Simulation summary

* orthorhombic tantalum hemicarbide (Pnnm), (110) face, terminated by Ta over Ta and 2 C: DFT (r2SCAN) Ta surface-atom displacement along the outward normal, referenced to the slab center -0.17 Å
* triclinic Cl2Re3Se4Tl (P-1), substitutional oxygen on the chlorine site (OCl), 2i site at (0.08, 0.92, 0.24), under the growth conditions most favorable for the defect: r2SCAN+rVV10 with HSE06 band edges (remark: further charges may be stable) charge-state -1 formation energy (EF at the VB maximum) 2.12 eV
* 3R-WSe2 (R3m), interstitial W, in the growth that favours it most: r2SCAN+rVV10 with HSE06 band edges (remark: further charges may be stable) charge-state +4 formation energy (EF at the VB maximum) 5.22 eV, charge-state +3 formation energy (EF at the VB maximum) 4.35 eV, charge-state +2 formation energy (EF at the VB maximum) 4.28 eV, charge-state +1 formation energy (EF at the VB maximum) 4.67 eV, charge-state 0 formation energy (EF at the VB maximum) 5.55 eV
* (Sc0.9In0.1)2Ge2O7 (C2/m), random solid solution: hybrid DFT (HSE06) calculated band gap in the presence of spin-orbit coupling 5.77 eV, calculated smallest direct gap 5.78 eV, calculated band gap bowing parameter 3.60 eV
* monoclinic gallium(III) oxide, (100) face, terminated by O over GaO, from the bulk band edges: DFT (r2SCAN) ionization potential (IP) 7.3 eV
* tetragonal Fe8Mn (I4/mmm), neutral iron vacancy (VFe), Fe-rich environment, lattice site 8h, frac. coords 0.33 0.33 0: DFT (r2SCAN) formation energy before relaxation 1.97 eV, change in net magnetic moment -2.4 Bohr magnetons
* triclinic B2MoO9Pr2 (P-1), boron vacancy (VB), 2i site at (0.24, 0.75, 0.84): r2SCAN with HSE06 band edges (remark: further charges may be stable) luminescence band width at room temperature for capture of a hole by the defect with charge -3 0.56 eV
* aragonite-type lead carbonate, oxygen self-interstitial (O_i): r2SCAN with HSE06 band edges (+2/+1) defect level above the top of the valence band 0.89 eV, (+2/+1) defect level below the bottom of the conduction band 3.74 eV, (+1/0) defect level above the top of the valence band 0.90 eV, (+1/0) defect level below the bottom of the conduction band 3.73 eV, (0/-2) defect level above the top of the valence band 1.71 eV, (0/-2) defect level below the bottom of the conduction band 2.92 eV
* Ba2InGaO5 (Imma), O vacancy, site 8g at 0.25 0.01 0.25: r2SCAN with HSE06 band edges (remark: further charges may be stable) luminescence band width at room temperature for capture of a hole by the defect with charge +1 0.53 eV
* monoclinic sodium antimony disulfide, sulfur vacancy (VS), at the defect's most favorable μ limit: r2SCAN with HSE06 band edges charge-state +2 formation energy (EF at the VB maximum) 0.20 eV, charge-state +1 formation energy (EF at the VB maximum) 0.54 eV, charge-state 0 formation energy (EF at the VB maximum) 0.83 eV
* monoclinic Bi2O10Te2W (C2/c), substitutional fluorine on the oxygen site (FO), Wyckoff position 8f (0.22, -0.0, 0.45): r2SCAN+rVV10 with HSE06 band edges (+1/-1) defect level above the top of the valence band 2.73 eV, (+1/-1) defect level below the bottom of the conduction band 1.17 eV
* cubic yttria, yttrium vacancy (VY): hybrid DFT (HSE06) (remark: shallow levels aren't counted) lowest stable q -3 e
* α-AlLiO6Si2, substitutional titanium on the aluminum site (TiAl): r2SCAN with HSE06 band edges unpaired electron number in the q = +1 state 0.00, unpaired electron number in the q = 0 state 1, unpaired electron number in the q = -1 state 2, unpaired electron number in the q = -3 state 0.00
* trigonal CrO9Sr3Ti2 (P-3m1), (10-10) face, terminated by a half layer of O over SrTiO, from the bulk band edges: hybrid DFT (HSE06) ionization potential (IP) 7.2 eV
* triclinic Ag2BaS3SeSn (P1): r2SCAN+rVV10 with HSE06 band edges p-type Fermi-level pinning energy relative to the valence band maximum -0.87 eV, n-type Fermi-level limit below the conduction band edge 0.69 eV
* hexagonal Ru3Si2Y (P6/mmm), (0001) face, terminated by a half layer of YSi2 over 3 Ru: DFT (r2SCAN) Y surface-atom displacement along the outward normal, referenced to the slab center -0.32 Å, Si surface-atom displacement along the outward normal, referenced to the slab center -0.08 Å